Calculated properties

## hydroxylated α-cristobalite SiO$_2$(101) (single silanols, 4.9 OH/nm²), C atom (in C2H5OSb; bonded to 3 H and C) of the adsorbed product of the step O-Sb(OEt)2* + H → O-Sb(OEt)* + EtOH (earlier: Sb(OEt)3 binds at O-H and loses OEt as EtOH), areal coverage of 0.61 per square nanometer
r2SCAN on r2SCAN+rVV10 geometries results
remark: the product may have lower forms; less sure, as electrons probably drifted into a level that the hole pulls down
Bader charge of C (with the core hole, counting its charge): -1.11 e
adsorbate's gain of Bader electrons with the core hole (which overstates the charge transfer): 0.07

## hydroxylated monoclinic ($\bar{1}$11) HfO$_2$ with surface densities of 2.3 × 10¹⁴ cm⁻² terminal OH, 2.3 × 10¹⁴ cm⁻² bridging OH and 2.3 × 10¹⁴ cm⁻² H$_2$O, C atom (bonded to 3 H and C) of intact adsorbed EtSH, areal coverage of 0.76 per square nanometer
r2SCAN on r2SCAN+rVV10 geometries results
Bader charge of C (ground state): 0.01 e
Bader charge of C (with the core hole, counting its charge): -1.12 e
adsorbate's gain of Bader electrons with the core hole (which overstates the charge transfer): 0.11